DFT-r2SCAN run on monoclinic Au8In3 (space group C2/m), substitutional Cd on the In site (next to 11 Au and 1 In), 1/9 substitution finished: unit-cell parameter a = 9.505 angstrom, b-axis lattice constant = 4.196 angstrom, lattice parameter c = 10.47 angstrom, mean dopant–neighbour distance over the 12 closest atoms = 2.971 angstrom, volumetric strain based on volume per atom = -0.320 %